DFT results

amorphous Al2O3 with 7.2 OH per nm², reaction O-H* + Ru(tmm)(CO)3 → O-Ru(CO)3(tmm·H)* (Ru(tmm)(CO)3 = tricarbonyl(trimethylenemethane)ruthenium) at a full inhibitor layer of acetic acid (bound by AcOH + OH* → C2H3O2* + H2O; 5.4 per nm²), less one molecule per cell,, 1.11 nm² cell
functional: r2SCAN+rVV10
remark: one patch of a glass that a learned potential made; the reference layer relaxed to a lower form; the slab has a lower form
H–C distance between the reacting atoms in the transition state: 1.28 angstrom
Ru–O distance between the reacting atoms in the transition state: 3.31 angstrom
O–H distance between the reacting atoms in the transition state: 1.61 angstrom
Ru–C distance between the reacting atoms in the transition state: 2.39 angstrom

interstitial H in amorphous Ga-Zn oxide (Ga:Zn = 2:1), mean over sites
functional: HSE06 (relaxed in HSE06)
remark: a learned potential made the glass; not checked against measurements
lowest single-hop barrier, charge +1, proton hopping to another O: 0.74 eV
lowest saddle-point energy relative to the metal-bound H state for a single hop to a hydroxyl, q = -1: 1.60 eV

clean W(110), reaction SiH3(NSi2H6) → SiH2(NSi2H6)* + H* at a full inhibitor layer of aniline (bound by aniline → C6H6N* + ½ H2; 2.0 per nm²), less one molecule per cell,, 1.48 nm² surface unit cell, gas-phase pressure of 10 Pa
functional: transition-state theory on rev-vdW-DF2//r2SCAN+rVV10
remark: not checked against measurements; assumes that the H is carried off; with estimated vibrations
base-10 logarithm of the per-site net rate in s⁻¹ at 150 °C, assuming no competing reactions: 4.4
base-10 logarithm of the per-site net rate in s⁻¹ at 250 °C, assuming no competing reactions: 4.3
base-10 logarithm of the per-site net rate in s⁻¹ at 350 °C, assuming no competing reactions: 4.3

amorphous SiO2 surface bearing 4.1 OH groups per nm², reaction O-H* + AlMe2(OiPr) → O-AlMe2* + iPrOH (AlMe2(OiPr) = isopropoxodimethylaluminium) at a full inhibitor layer of bis(dimethylamino)dimethylsilane (bound by SiMe2(NMe2)2 + H* → SiC4H12N* + C2H7N; 2.1 per nm²), less one molecule per cell,, 1.45 nm² surface unit cell, gas-phase pressure of 10 Pa
functional: transition-state theory on r2SCAN+rVV10
remark: not checked against measurements; one patch of a glass that a learned potential made; the reference layer relaxed to a lower form; the slab has a lower form; with estimated vibrations
250 °C desorption rate constant of the gaseous product, as log10(k/s⁻¹): 4.3
log10 of the reaction probability at 250 °C: -0.3

N on O's site in amorphous In-Zn oxide (In:Zn = 1:2), mean over sites
functional: HSE06
remark: a learned potential made the glass; not checked against measurements, and a related check on crystals missed; the RPA puts such levels lower in energy
(1+/1−) transition level below the conduction band: 0.49 eV

the gas-phase dissociative electron attachment e⁻ + B(vinyl)3 → B(vinyl)2⁻ + C2H3
functional: PBE0-D3(BJ)//ωB97X-D3(BJ)
remark: not checked against measurements
thermodynamic threshold (T = 0 K): 3.76 eV

In-Ga-Zn oxide (amorphous, 2:2:1 metal atomic ratio), O atom (bonded to 1 In, 1 Ga and 1 Zn; 3.01 Å from the defect) at interstitial H (charge -1; as H on metal; nearest metals Ga at 1.6 Å, In at 2.7 Å, Zn at 2.8 Å, In at 3.1 Å and Ga at 3.5 Å)
functional: r2SCAN
remark: such values missed their lab check; a learned potential made the glass; usually not the lowest form at this charge; includes a lasting rearrangement of the glass
nuclear quadrupole coupling constant C_Q of ¹⁷O: 5.20 MHz
asymmetry ηQ of the quadrupole coupling tensor: 0.34

fcc Al, N_i, at the energy minimum of the migration path
functional: PBEsol
remark: this method missed its lab check
diagonal component of the isotropic elastic dipole tensor, P11 = P22 = P33 (positive for lattice expansion): 5.2 eV